HSE predicts that Y3GaO6 [R3] (remark: doubtful: it includes the strain energy of another functional's geometry) has an energy of mixing from Ga2O3 and Y2O3 in the R-3c structure of 58.46 meV/atom.